DFT results

Q: What does DFT (LDA) give for CrAsO4 (Cmcm) (remark: not the ground state)?
A: The net magnetization is 0.50 μB/atom.

Task: estimate the DFT-PBEsol result for ScInAl2N4 (I-4) (remark: without LO-TO splitting).
Answer: highest phonon wavenumber at q = 0 (without LO–TO splitting) 673 cm^-1

Q: What does GW (G0W0@PBE) give for Mg2SSe (R-3m)?
A: The theoretical band gap is 3.27 eV.

Q: What does DFT (r2SCAN) give for TiTaGe2Si2 (F222) (+3% [010]/[001] shear strain)?
A: The average DOS within approximately ±0.2 eV of the Fermi level is 0.271 states/eV per atom, the E(ε) − E(0) is 3.978 meV/atom and the shearing stress is 2.808 GPa.